DFT results

* In₂YKI₃Cl₃ (P1): PET-OMAD-S (machine-learned potential) formation energy from the elements -1.41 eV/atom
* Zn₂Cd₃Se₂Te₃ (R3m): WC (remark: doubtful: it includes the strain energy of another functional's geometry) formation energy from the elements -0.44 eV/atom
* MgCd₃S₃Te (P3m1): r2SCAN formation energy from the elements -0.93 eV/atom
* AgIrS2 (R3m): RPA@r²SCAN formation energy from the elements -0.28 eV/atom
* AlGa₃P₂As₂ (P3m1): r²SCAN+rVV10 (remark: doubtful: it includes the strain energy of another functional's geometry) formation energy from the elements -0.51 eV/atom
* TaAlPbSrO₆ (F4̄3m): HSE06 formation energy from the elements -2.74 eV/atom
* AuRbCsF₆ (Cm): r²SCAN+SOC (remark: doubtful: it includes the strain energy of another functional's geometry) formation energy from the elements -2.06 eV/atom
* MnZr₂Ta (Immm): r2SCAN formation energy from the elements 0.20 eV/atom
* CuLiPd₆Pt₄ (I4/mmm): AM05 (remark: doubtful: it includes the strain energy of another functional's geometry) formation energy from the elements -0.09 eV/atom
* GaCsNH (P3m1): r2SCAN formation energy from the elements -0.13 eV/atom
* In2Al2N3P (P3m1): r2SCAN formation energy from the elements -0.54 eV/atom
* Cs2SrPbCl6 (Fm-3m): PBEsol formation energy from the elements -1.93 eV/atom